First-principles data

Q: What does HSE06 on r2SCAN geometries give for an In atom (bonded to 5 O; 3.43 Å from the defect) at an O vacancy (charge 0; the missing O was bonded to 2 Ga and 1 Zn; nearest metals Ga at 1.3 Å, Zn at 1.9 Å, Ga at 2.5 Å, Ga at 3.1 Å and Zn at 3.4 Å) in InGaZnO₄ (amorphous) (remark: such values missed their lab check, which had only other elements; a learned potential made the glass)?
A: The quadrupole coupling C_Q of ¹¹⁵In is 163 MHz.